First-principles data

| crystal | space group | case | theory | remark | result |
|---|---|---|---|---|---|
| HfGeSi4N8 | Pm | - | PBEsol | - | minimum first-shell distance around Hf 1.950 angstrom; maximum first-shell Hf–neighbour separation r_max 2.034 angstrom |
| m-HfO2 | - | (100) biaxial strain, ε = -3% | PBE | doubtful | minimum first-shell distance around Hf 2.050 angstrom |
| HfZr5N6 | C2/m | - | r2SCAN | - | minimum first-shell distance around Hf 2.246 angstrom; maximum first-shell Hf–neighbour separation r_max 2.247 angstrom |
| ordered Hf0.5Zr0.5S2 | C2/m | - | PBE+D3(BJ) | - | minimum first-shell distance around Hf 2.534 angstrom; maximum first-shell Hf–neighbour separation r_max 2.538 angstrom |
| W4Hf3Si5 | Cm | - | PBE | - | minimum first-shell distance around Hf 2.711 angstrom; maximum first-shell Hf–neighbour separation r_max 3.571 angstrom |
| ordered Hf0.5Zr0.5Se2 | C2/m | - | PBE+D3(BJ) | - | minimum first-shell distance around Hf 2.667 angstrom; maximum first-shell Hf–neighbour separation r_max 2.671 angstrom |
| HfWO5 | Pm | - | r2SCAN | - | minimum first-shell distance around Hf 1.965 angstrom; maximum first-shell Hf–neighbour separation r_max 2.169 angstrom |
| HfSiC2 | Cm | - | LDA | - | minimum first-shell distance around Hf 2.092 angstrom; maximum first-shell Hf–neighbour separation r_max 2.403 angstrom |
| Hf5SnN6 | C2/m | (010) biaxial strain, ε = -2.4% | PBEsol | doubtful | minimum first-shell distance around Hf 2.173 angstrom; relative change in the (010) interplanar spacing 1.798 % |
| HfWO4 | Pc | - | PBEsol | - | minimum first-shell distance around Hf 2.038 angstrom; maximum first-shell Hf–neighbour separation r_max 2.168 angstrom |
| HfZr3O8 | I-42m | +2.25% biaxial strain in the (001) plane | PBE | doubtful | minimum first-shell distance around Hf 2.106 angstrom; maximum first-shell Hf–neighbour separation r_max 2.106 angstrom |
| ordered Hf0.5Zr0.5O2 | Pc | - | PBE | - | minimum first-shell distance around Hf 2.044 angstrom; maximum first-shell Hf–neighbour separation r_max 2.271 angstrom |
| Hf3NiSi4 | Pm | - | PBEsol | - | minimum first-shell distance around Hf 2.598 angstrom; maximum first-shell Hf–neighbour separation r_max 2.928 angstrom |
| SrHfRu4Si4 | C2/m | - | PBEsol | - | minimum first-shell distance around Hf 3.090 angstrom; maximum first-shell Hf–neighbour separation r_max 3.489 angstrom |
| ordered Hf0.25Ti0.75O2 | C2/m | - | PBEsol | - | minimum first-shell distance around Hf 2.055 angstrom; maximum first-shell Hf–neighbour separation r_max 2.059 angstrom |
| Hf6TaNbC8 | C2/m | - | r2SCAN | - | minimum first-shell distance around Hf 2.294 angstrom; maximum first-shell Hf–neighbour separation r_max 2.324 angstrom |
| Hf2CoPtSi4 | Pm | - | LDA | - | minimum first-shell distance around Hf 2.608 angstrom; maximum first-shell Hf–neighbour separation r_max 3.088 angstrom |